- C$_{12}$H$_{22}$O$_{4}$ (P$\bar{1}$): r²SCAN+rVV10 conduction-band effective mass 2.50 m0
- Se2 Sn1 Sr1 (Cm): r²SCAN+rVV10 conduction-band effective mass 0.20 m0
- I3 S24 Sb1 (R3m): r²SCAN+rVV10 conduction-band effective mass 1.90 m0
- C$_{8}$H$_{8}$Cl$_{2}$N$_{4}$Zn (Ccce): r²SCAN+rVV10 conduction-band effective mass 3.40 m0
- C$_{6}$H$_{12}$MnO$_{14}$P$_{2}$ (P$\bar{1}$): r²SCAN+U+rVV10 conduction-band effective mass 3.70 m0
- Rb2KInF6 (Fm-3m): DFT (r2SCAN) conduction-band effective mass 0.56 m0
- O4 Rh2 Sr1 (Pnma): DFT (r2SCAN) conduction-band effective mass 1.10 m0
- C15H12N2O2S (P21): r²SCAN+rVV10 conduction-band effective mass 11.00 m0
- F2 N1 Na1 O4 S2 (P2$_{1}$/c): DFT (r2SCAN) conduction-band effective mass 0.65 m0
- Ag6 Cl1 F3 Mo2 O7 (P3m1): DFT (r2SCAN) conduction-band effective mass 0.87 m0
- Br4 Cs1 O1 W1 (C2): r²SCAN+U+rVV10 conduction-band effective mass 3.20 m0
- C$_{22}$H$_{26}$Br$_{2}$N$_{2}$O$_{2}$ (P$\bar{1}$): r²SCAN+rVV10 conduction-band effective mass 5.30 m0
- I4 Rb1 Tl3 (Cmmm): r²SCAN+rVV10 conduction-band effective mass 0.35 m0
- Li4 Pu3 Sc1 Se8 (R$\bar{3}$m): DFT (r2SCAN) conduction-band effective mass 6.90 m0
- Co1 Rh1 Se4 Ti1 (Cm): DFT (r2SCAN) conduction-band effective mass 0.54 m0
- C8H8ClNO (Cc): r²SCAN+rVV10 conduction-band effective mass 5.10 m0